Simulation summary

- eulytite (Bi4Si3O12): DFT-r2SCAN ∂Eg/∂p 24.0 meV/GPa, calculated slope of Eg versus the natural logarithm of volume -1.57 eV, calculated direct band gap deformation potential ∂Eg,dir/∂ln V -0.83 eV, bulk modulus −V(∂P/∂V) 65.5 GPa
- CuInHfS4 (copper indium hafnium sulfide) (space group Imma, orthorhombic): DFT-r2SCAN ∂Eg/∂p -19.9 meV/GPa, calculated slope of Eg versus the natural logarithm of volume 1.64 eV, calculated direct band gap deformation potential ∂Eg,dir/∂ln V 1.64 eV, bulk modulus −V(∂P/∂V) 82.4 GPa